Calculated properties

Co1 Cu2 Sc4 Zn1 (No. 166) by r²SCAN (remark: metallic, and in good metals electrons carry most of the heat) -> bulk over shear modulus 1.85, longitudinal sound speed 5.42 km/s, transverse sound speed 3.04 km/s, mean sound speed 3.38 km/s, Debye temperature 391 K, minimum lattice thermal conductivity 0.97 W/(m K)
As3 La1 Si1 (No. 61) by r²SCAN -> mean interband ε2 from 800 to 2500 nm 7.8